First-principles data

Q: What does r2SCAN meta-GGA give for Al on Zr's site next to Ti on Hf's site in HfZrO4 (Pc) (an ordered alloy, in its lowest form at each charge) (remark: the pair may not be bound; the supercell may bias an open shell's anisotropy; not checked against measurements)?
A: The lowest principal value of the elastic dipole (positive if it expands the crystal) (charge -3, Fermi level at the valence band top) is -3.2 eV, the middle principal value of the elastic dipole (positive if it expands the crystal) (charge -3, Fermi level at the valence band top) is 1.2 eV and the highest principal value of the elastic dipole (positive if it expands the crystal) (charge -3, Fermi level at the valence band top) is 10.9 eV.

Task: estimate the HSE06 hybrid DFT result for Br_i in rhombohedral lanthanum aluminium oxide (in the lowest form on its migration path) (remark: rough, as the host's stress is far from linear; a rival form or path lies close; not checked against measurements).
Answer: lowest principal value of the elastic dipole (positive if it expands the crystal) (charge -1, Fermi level at the valence band top) 23.5 eV, middle principal value of the elastic dipole (positive if it expands the crystal) (charge -1, Fermi level at the valence band top) 51.4 eV and highest principal value of the elastic dipole (positive if it expands the crystal) (charge -1, Fermi level at the valence band top) 54.2 eV